Computed values

Crystal & Symmetry & Case & Theory & V/N [Å3/atom] \\
\hline
NiPdSi$_2$ & P2$_1$ & (010)-plane biaxial strain: -0.5% & PET-OMAD-S (machine-learned potential) & 12.6 \\
CuAu-ordered GaInP$_2$ & P$\bar{4}$m2 & - & GGA-PBE & 23.5 \\
BeCo$_2$Ti & Fm$\bar{3}$m & (110)-plane biaxial strain: +0.75% & PET-OMat-S (machine-learned potential) & 11.0 \\
AlZnCuMn & P4mm & external pressure of 12 GPa & MACE-MPA-0 (machine-learned potential) & 12.2 \\